DFT results

formula  system  functional  remark  length of the shortest nickel–aluminum bond [Å]  longest Ni–Al bond length [Å]  minimum Ni–Ni bond length [Å]  longest Ni-Ni bond distance [Å]  bond length between surface Ni and adsorbate Cl [Å]
bare NiAl(110)  surface Ni atom (bonded to 6 Al and 4 Ni, and to Cl of the adsorbate; 0.2 Å below the adsorbate-free surface's top heavy atom; one of 2 alike) beside reacted SiCl4 (split into Cl3Si (on Al and Ni) and Cl (on Al and Ni)), coverage 1.08 per nm²  r²SCAN+rVV10  other products may be lower  2.38  2.60  2.78  2.87  2.51